BaW2O6 (C2/m) was studied in HSE06 hybrid DFT (remark: doubtful: it includes the strain energy of another functional's geometry), where its E_form equals -2.39 eV per atom.
Within DFT (PBEsol), antimony on the bismuth site in orthorhombic BiCa₂AsO₆ (Cmc2₁, No. 36) (1 in 4) is found to have a ΔE_sub of -0.15 eV.
Within HSE06 hybrid DFT, antimony on the bismuth site in tetragonal BiIn₄Te₂ (I4₁/amd, No. 141) (1 in 4) is found to have a ΔE_sub of 0.00 eV.
Within HSE03, a (101̄1)-oriented rhombohedral Ta₃C₂ surface (R3̄c, No. 167) (9.0 Å film) (remark: doubtful: it includes the strain energy of another functional's geometry) is found to have a specific surface energy of 3.52 J/m2.
Within r2SCAN meta-GGA, the (101) surface of BaPd2Au4 (I4/mmm) (12.9 Å film) is found to have a ⟨dNN⟩ of 2.786 Å, a slab thickness d between the centres of the outermost atoms of 11.27 Å and a shortest interatomic contact of 2.699 Å.
Within DFT (PBEsol), orthorhombic AlTi₂HfN (Cmcm, No. 63) (remark: without LO-TO splitting) is found to have a highest Γ-point phonon frequency of 592 cm⁻¹.
Within r2SCAN meta-GGA, a (1 0 0)-oriented tetragonal ZnPt₂Rh surface (I4/mmm, No. 139) (3.8 Å film) is found to have a ⟨dNN⟩ of 2.632 Å, a slab thickness d between the centres of the outermost atoms of 2.190 Å and a shortest interatomic contact of 2.624 Å.
Within r2SCAN meta-GGA, a (0 0 1)-oriented monoclinic Al₂GaMg₂ surface (P2/m, No. 10) (6.9 Å film) is found to have a density of states N(E) averaged over approximately EF ± 0.2 eV of 0.373 states/eV per atom.
Within r2SCAN+D4, a (1 0 0)-oriented tetragonal InLaO surface (P4/nmm, No. 129) (4.0 Å film) is found to have a specific surface energy of 0.84 J/m2.
a (112̄0)-oriented hexagonal CuMgP surface (P6₃mc, No. 186) (3.9 Å film) was studied in r2SCAN+rVV10, where its ionization energy equals 4.05 eV.
Within DFT (PBEsol), a neutral vacancy on the antimony sublattice (next to 10 Ti) in monoclinic VTi₁₀Sb₅ (C2, No. 5) (32-atom cell) is found to have a density of states N(E) averaged over approximately EF ± 0.4 eV of 1.067 states/eV per atom.
A neutral Se vacancy (site 2 of 4) in InBi4Se7 (P-3m1) (36-atom cell) was studied in PBEsol+D3(BJ), where its density of states N(E) averaged over approximately EF ± 0.4 eV equals 0.195 states/eV per atom.
a (0001)-oriented hexagonal Ga₂Au₂Sb surface (P6₃/mmc, No. 194) (19.2 Å film) was studied in DFT (PBEsol) (remark: doubtful), where its density of states N(E) averaged over approximately EF ± 0.2 eV equals 0.274 states/eV per atom.
Within HSE06 hybrid DFT, a (1 1 0)-oriented tetragonal Rh₅ZrSc₄ surface (P4/mmm, No. 123) (6.8 Å film) is found to have a work function of 4.08 eV.
A neutral Mg-on-Cu antisite in MgCu2Zn10 (P-1) (26-atom cell) was studied in DFT (PBEsol), where its density of states N(E) averaged over approximately EF ± 0.4 eV equals 0.307 states/eV per atom.
Within HSE06 hybrid DFT, trigonal MoTaSiC₃ (P3m1, No. 156) is found to have a density of states N(E) averaged over approximately EF ± 0.4 eV of 0.334 states/eV per atom.